{"formula": "tetragonal Sn2Pt9Co", "sg": "P4/mmm, #123", "xc": "DFT-PBEsol", "remark": "not the ground state", "a-axis lattice constant [Å]": 3.949, "lattice parameter c [Å]": 11.88}
{"formula": "rhombohedral Ta4C2N", "sg": "R-3m, #166", "case": "(11-20) facet, 7.8 Å film", "xc": "DFT-PBEsol", "density of states N(E) averaged over approximately E_F ± 0.2 eV [states/eV per atom]": 0.601}
{"formula": "tetragonal NbTiSc2Ge2", "sg": "P-4m2, #115", "xc": "DFT-HSE06", "theoretical E_gap [eV]": 0.00}
{"formula": "tetragonal PdNb2Si2", "sg": "P4/mbm, #127", "case": "(100) facet, 15.9 Å film", "xc": "DFT-PBEsol", "theoretical E_gap [eV]": 0.00}
{"formula": "trigonal MoTa5", "sg": "P-3m1, #164", "case": "(10-10) facet, 4.0 Å film", "xc": "DFT-HSE06", "density of states N(E) averaged over approximately E_F ± 0.2 eV [states/eV per atom]": 0.952}
{"formula": "MnIr3", "sg": "Pm-3m", "xc": "r2SCAN+rVV10", "remark": "doubtful: it includes the strain energy of another functional's geometry", "ΔH_f [eV atom⁻¹]": -0.22}
{"formula": "tetragonal Sc4O5", "sg": "I4/m, #87", "case": "(001) facet, 4.3 Å film", "xc": "DFT-HSE06", "conduction band minimum below the vacuum level [eV]": 2.37}
{"formula": "VW", "sg": "P4/nmm", "case": "(101) surface, 8.2 Å film", "xc": "r2SCAN+SOC", "remark": "doubtful: it includes the strain energy of another functional's geometry", "surface formation energy [J/m²]": 3.30}
{"formula": "tetragonal Pd2MnHf3", "sg": "P4mm, #99", "xc": "DFT-r2SCAN", "a-axis lattice constant [Å]": 3.265, "lattice parameter c [Å]": 10.19, "theoretical density [g/cc]": 12.28, "average nearest-neighbor distance [Å]": 2.818, "mean nearest-neighbour (NN) distance of manganese for a coordination number of 14 [Å]": 2.991}
{"formula": "ScMoO2", "sg": "R-3m", "case": "(11-20) surface, 7.6 Å film", "xc": "DFT-HSE06", "remark": "doubtful: a missing or small moment may come from starting with too little spin, or none", "theoretical E_gap [eV]": 0.00}
{"formula": "rhombohedral InTi2N", "sg": "R-3m, #166", "case": "(11-20) facet, 7.7 Å film", "xc": "DFT-HSE06", "density of states N(E) averaged over approximately E_F ± 0.2 eV [states/eV per atom]": 0.473}
{"formula": "tetragonal SnYMg2N", "sg": "P4/mmm, #123", "case": "neutral magnesium antisite on the yttrium site (Mg_{Y}), 30-atom cell", "xc": "DFT-r2SCAN", "average outward displacement of the defect's nearest neighbors [Å]": -0.089, "largest displacement of a host atom [Å]": 0.094}
{"formula": "Ag5Al2", "sg": "I4/mmm", "case": "(110) surface, 4.3 Å film", "xc": "DFT-r2SCAN", "remark": "doubtful", "density of states N(E) averaged over approximately E_F ± 0.2 eV [states/eV per atom]": 0.466}
{"formula": "orthorhombic Si2GeSn", "sg": "Ama2, #40", "case": "(100) facet, 10.0 Å film, hydrogen-capped", "xc": "sX-LDA", "ionization energy [eV]": 4.76}
{"formula": "tetragonal In2SbSe", "sg": "P4/mmm, #123", "xc": "BEEF-vdW", "density of states N(E) averaged over approximately E_F ± 0.2 eV [states/eV per atom]": 0.337, "mean Fermi speed [10⁵ m/s]": 9.247}
{"formula": "cubic AuIn3", "sg": "Fm-3m, #225", "xc": "PET-OMAD-S (machine-learned potential)", "remark": "doubtful: the cell and its end members may not have kept one structure", "mixing enthalpy (reference states: Au and In, both in space group Im-3m) [meV per atom]": -16.28}
{"formula": "tetragonal NbTiO4", "sg": "I4_1md, #109", "case": "(110) facet, 9.4 Å film", "xc": "PBEsol+DMFT", "theoretical E_gap [eV]": 0.00}
{"formula": "tetragonal AgSr2LiO4", "sg": "P4/mmm, #123", "case": "neutral silver vacancy defect (Vac_{Ag}), 32-atom cell", "xc": "SCAN", "cell spin magnetic moment [μ_B]": 3, "maximum spin magnetic moment on a single atom [μ_B]": 0.574}
{"formula": "cubic Bi2Rb", "sg": "Fd-3m, #227", "case": "neutral argon in an interstitial position (Ar_{i}), 24-atom cell", "xc": "DFT-r2SCAN", "remark": "doubtful: the k-mesh, or the interpolation on it, may be too coarse", "density of states N(E) averaged over approximately E_F ± 0.4 eV [states/eV per atom]": 0.287}
{"formula": "monoclinic Mo3Ti2Si4", "sg": "P2_1/c, #14", "xc": "DFT-r2SCAN", "theoretical E_gap [eV]": 0.00}
{"formula": "orthorhombic Cd3S2Te", "sg": "Imm2, #44", "case": "(010) facet, 6.4 Å film", "xc": "DFT-PBEsol", "theoretical E_gap [eV]": 1.13}
{"formula": "InAl4P5", "sg": "I-4", "xc": "DFT-HSE06", "mean atomic volume [Å³/atom]": 21.4}
{"formula": "Cs4SrSn3Se9", "sg": "R3", "case": "neutral O interstitial, 34-atom cell", "xc": "DFT-r2SCAN", "largest displacement of a host atom [Å]": 0.393}
{"formula": "monoclinic Cd2BaCs2O4", "sg": "C2/m, #12", "xc": "DFT (LDA)", "remark": "doubtful", "hole effective mass m_h* harmonically averaged over directions [m_0]": 1.957}
{"formula": "monoclinic Cu3Ni4Co", "sg": "P2/m, #10", "xc": "HSE12", "density of states N(E) averaged over approximately E_F ± 0.4 eV [states/eV per atom]": 0.223, "spin polarization ratio near the Fermi energy [%]": -16.18, "maximum spin magnetic moment on a single atom [μ_B]": 2.179}
{"formula": "monoclinic Mo5W5Nb2", "sg": "C2/m, #12", "case": "neutral tungsten vacancy defect (Vac_{W}) (next to 6 Mo and 2 W), 36-atom cell, from the pure elements", "xc": "vdW-DF-C09", "remark": "doubtful: it includes the strain energy of another functional's geometry", "defect formation energy [eV]": 4.38}
{"formula": "In4GaN5", "sg": "I-4", "xc": "DFT-r2SCAN", "a-axis lattice constant [Å]": 7.732, "lattice parameter c [Å]": 4.902}
{"formula": "tetragonal Co2NiTe4", "sg": "I4_1/amd, #141", "case": "neutral cobalt vacancy defect (Vac_{Co}), 28-atom cell, from the pure elements", "xc": "AM05", "remark": "doubtful: it includes the strain energy of another functional's geometry", "defect formation energy [eV]": 0.89}
{"formula": "Pd6AuZn", "sg": "P4/mmm", "case": "neutral Pd vacancy (next to 2 Au, 8 Pd and 2 Zn), 32-atom cell", "xc": "DFT-HSE06", "density of states N(E) averaged over approximately E_F ± 0.4 eV [states/eV per atom]": 0.535}
{"formula": "cubic InCoIrSc", "sg": "F-43m, #216", "case": "(110) facet, 8.9 Å film", "xc": "DFT-HSE06", "theoretical E_gap [eV]": 0.00}
{"formula": "rhombohedral SnZnIrSr", "sg": "R3m, #160", "case": "antimony at the tin position (Sb_{Sn}), 1 in 8", "xc": "PET-OMAD-S (machine-learned potential)", "substitution energy [eV]": -0.25}
{"formula": "Al3PAsSb", "sg": "C2221", "case": "(110) surface, 11.0 Å film", "xc": "TASK", "conduction band minimum below the vacuum level [eV]": 3.84}